Task: estimate the SCAN result for rock-salt YSe in Fm-3m.
Answer: density of electronic states g(E) within roughly 0.2 eV on either side of the Fermi level 0.492 states/eV per atom and Fermi velocity averaged over the Fermi surface 8.582 10⁵ m/s

Q: What does r2SCAN+rVV10 give for L10 TiAl?
A: The density of electronic states g(E) within roughly 0.2 eV on either side of the Fermi level is 0.795 states/eV per atom, the Fermi velocity averaged over the Fermi surface is 4.132 10⁵ m/s, the polycrystalline shear modulus in the Voigt-Reuss-Hill approximation is 79.80 GPa, the E<sub>Hill</sub> is 196.8 GPa, the stiffness matrix element C11 is 217.3 GPa and the stiffness matrix element C12 is 63.71 GPa.
Experiment gives TiAl (L1_0, P4/mmm) a Young's modulus of 173 GPa (298 K). Experiment gives TiAl (γ, P4/mmm) a shear modulus of 70.1 GPa.

Task: estimate the PBEsol result for Sr<sub>2</sub>NbSnO<sub>6</sub> in I4/m.
Answer: density of electronic states g(E) within roughly 0.2 eV on either side of the Fermi level 0.186 states/eV per atom

Q: What does PBEsol give for Al<sub>4</sub>C<sub>2</sub>Ge in R3m (at 12 gigapascals)?
A: The density of electronic states g(E) within roughly 0.2 eV on either side of the Fermi level is 0.356 states/eV per atom.

Task: estimate the optB88-vdW result for BiPb<sub>2</sub>SbO<sub>6</sub> in P4/mmm (at 4 gigapascals).
Answer: density of electronic states g(E) within roughly 0.2 eV on either side of the Fermi level 0.108 states/eV per atom

Q: What does PBEsol give for Sn<sub>2</sub>Si<sub>3</sub>CGe<sub>4</sub> in R3m ((0001) plane strained biaxially by +3%, remaining dimensions unchanged)?
A: The density of electronic states g(E) within roughly 0.2 eV on either side of the Fermi level is 0.093 states/eV per atom, the strain energy per atom is 21.01 meV per atom and the average in-plane stress (tensile positive) is 4.843 GPa.

Task: estimate the PBEsol result for Li2Cl3 in R-3c (on the lattice of Ag2Cl3).
Answer: density of electronic states g(E) within roughly 0.2 eV on either side of the Fermi level 1.397 states/eV per atom

Q: What does PBEsol give for AuCu3-type YIn<sub>3</sub> in Pm-3m?
A: The density of electronic states g(E) within roughly 0.2 eV on either side of the Fermi level is 0.443 states/eV per atom, the Fermi velocity averaged over the Fermi surface is 7.249 10⁵ m/s, the free-carrier plasma energy averaged over all directions is 6.445 eV and the ρ<sub>0λ</sub> averaged over transport directions is 10.76 10⁻¹⁶ Ω m².

Task: estimate the PBE result for TaSiCSn in Pmm2.
Answer: density of electronic states g(E) within roughly 0.2 eV on either side of the Fermi level 0.580 states/eV per atom

Task: estimate the MS2 result for Ba2Ag2PSb in P-6m2 (on the lattice of Ba2Ag2PAs) (remark: doubtful).
Answer: density of electronic states g(E) within roughly 0.2 eV on either side of the Fermi level 0.115 states/eV per atom

Q: What does PBE give for MoReTe<sub>4</sub> in P-6m2 (at 1 gigapascals)?
A: The density of electronic states g(E) within roughly 0.2 eV on either side of the Fermi level is 0.533 states/eV per atom and the near-E<sub>F</sub> spin polarization is 33.88 %.

Task: estimate the PBE result for La<sub>2</sub>Ni<sub>2</sub>Ga<sub>3</sub>Al in Amm2.
Answer: density of electronic states g(E) within roughly 0.2 eV on either side of the Fermi level 0.689 states/eV per atom

Q: What does PBE give for In<sub>4</sub>PAsSb<sub>2</sub> in R3m (+1% (0001) biaxial strain) (remark: doubtful)?
A: The density of electronic states g(E) within roughly 0.2 eV on either side of the Fermi level is 0.051 states/eV per atom.

Task: estimate the WC result for Ti2CoCu in P4/mmm.
Answer: density of electronic states g(E) within roughly 0.2 eV on either side of the Fermi level 1.307 states/eV per atom and Fermi velocity averaged over the Fermi surface 2.434 10⁵ m/s

Q: What does TPSS give for CeS in Fm-3m (remark: doubtful)?
A: The density of electronic states g(E) within roughly 0.2 eV on either side of the Fermi level is 2.041 states/eV per atom.

Q: What does revTPSS give for NiFe2Co in P-6m2?
A: The density of electronic states g(E) within roughly 0.2 eV on either side of the Fermi level is 1.132 states/eV per atom, the Fermi velocity averaged over the Fermi surface is 2.373 10⁵ m/s, the near-E<sub>F</sub> spin polarization is -71.48 % and the maximum site-projected spin moment is 2.517 μ_B.